Simulation summary

bare Co(0001), surface Co atom (bonded to 9 Co, and to O of the adsorbate; 0.1 Å above the adsorbate-free surface's top heavy atom) beside intact adsorbed tricarbonyl(1,3-cyclohexadiene)ruthenium, coverage 1.19 per nm² | r2SCAN on r2SCAN+rVV10 geometries | Bader charge on Co in the ground state 0.16 e | q$_{Bader}$(Co) with the core hole (hole charge included) 0.04 e | ground-state local spin moment of Co 1.86 μ_B | local spin moment m$_{s}$(Co) with the core hole present 0.52 μ_B
amorphous In-Ga-Zn-O (In:Ga:Zn = 3:1:1), In atom (bonded to 5 O; 2.51 Å from the defect) at interstitial H (charge +1; as a hydroxyl; nearest metals In at 2.5 Å, Ga at 2.6 Å, In at 2.7 Å, In at 2.7 Å and In at 2.7 Å) | LAK on r2SCAN geometries (remark: such values missed their lab check, which had only other elements; a learned potential made the glass; the sign means little, as η is near 1) | ¹¹⁵In quadrupole coupling C_Q (eQV_zz/h) 207 MHz